First-principles data

At the PBEsol level, rhombohedral F3Sc (R-3c, rhombohedral) shows a stiffness matrix element C44 of 47.61 GPa, a highest Γ-point phonon frequency of the simulation cell of 637.4 1/cm, a Hill-averaged Poisson ratio of 0.108, a longitudinal sound speed in the polycrystalline material of 5.174 km/s, a v_t (polycrystal) of 3.430 km/s and a Debye temperature from elastic constants of 441.1 K.
At the MACE-MPA-0 (machine-learned potential) level, AsInSeZn (R3m, rhombohedral) shows a stiffness matrix element C44 of 18.71 GPa, a Hill-averaged Poisson ratio of 0.324, a longitudinal sound speed in the polycrystalline material of 3.995 km/s, a v_t (polycrystal) of 2.037 km/s and a Debye temperature from elastic constants of 226.9 K.
According to PET-OMAD-S+D3(BJ) (machine-learned potential), In2S3Sb2Se3 (R3m, rhombohedral) has a stiffness matrix element C44 of 19.30 GPa and a Hill-averaged Poisson ratio of 0.310.
At the PET-OMat-S (machine-learned potential) level, GaHf2N (P63/mmc, hexagonal) shows a stiffness matrix element C44 of 110.4 GPa, a Hill-averaged Poisson ratio of 0.247, a longitudinal sound speed in the polycrystalline material of 4.889 km/s, a v_t (polycrystal) of 2.835 km/s and a Debye temperature from elastic constants of 375.1 K.
At the rVV10 level, AsGeLi (R-3m, rhombohedral) shows a stiffness matrix element C44 of 30.51 GPa and a Hill-averaged Poisson ratio of 0.223.
At the PET-OMat-S (machine-learned potential) level, ZrNi2P2 (P-3m1) shows a stiffness matrix element C44 of 51.98 GPa, a Hill-averaged Poisson ratio of 0.333, a longitudinal sound speed in the polycrystalline material of 6.114 km/s, a v_t (polycrystal) of 3.060 km/s and a Debye temperature from elastic constants of 419.3 K.
At the PET-OMat-S (machine-learned potential) level, ScTi2Zn6 (P6/mmm, hexagonal) shows a stiffness matrix element C44 of 44.32 GPa, a Hill-averaged Poisson ratio of 0.254, a longitudinal sound speed in the polycrystalline material of 5.150 km/s, a v_t (polycrystal) of 2.956 km/s and a Debye temperature from elastic constants of 387.6 K.
At the PET-OMAD-S (machine-learned potential) level, GaInN5Sc3 (R3m, rhombohedral) shows a stiffness matrix element C44 of 79.61 GPa, a Hill-averaged Poisson ratio of 0.286, a longitudinal sound speed in the polycrystalline material of 7.477 km/s, a v_t (polycrystal) of 4.094 km/s and a Debye temperature from elastic constants of 609.7 K.
According to PET-OMAD-S (machine-learned potential), chalcopyrite As2BeSn (I-42d, tetragonal) has a stiffness matrix element C44 of 46.87 GPa, a Hill-averaged Poisson ratio of 0.260, a longitudinal sound speed in the polycrystalline material of 4.609 km/s, a v_t (polycrystal) of 2.627 km/s and a Debye temperature from elastic constants of 310.6 K.
According to PBEsol, ZrCdZn2 (F-43m) has a stiffness matrix element C44 of 26.80 GPa, a Drude ħω_p (rms average over x, y and z) of 4.054 eV, a ρ × λ (directional average) of 17.54 10⁻¹⁶ Ω m², a Hill-averaged Poisson ratio of 0.409, a longitudinal sound speed in the polycrystalline material of 3.983 km/s and a v_t (polycrystal) of 1.563 km/s.
According to EAM (force field), Al2CuW (P4/mmm, tetragonal) (remark: doubtful: it relaxed to a cell whose proportions differ from the given one's by over 8%) has a stiffness matrix element C44 of 51.27 GPa, a Hill-averaged Poisson ratio of 0.379, a longitudinal sound speed in the polycrystalline material of 4.303 km/s, a v_t (polycrystal) of 1.903 km/s and a Debye temperature from elastic constants of 253.4 K.
According to PBEsol, Hf2MnPd (Fm-3m, cubic) has a stiffness matrix element C44 of 59.63 GPa, a Hill-averaged Poisson ratio of 0.354, a longitudinal sound speed in the polycrystalline material of 4.375 km/s, a v_t (polycrystal) of 2.080 km/s and a Debye temperature from elastic constants of 274.1 K.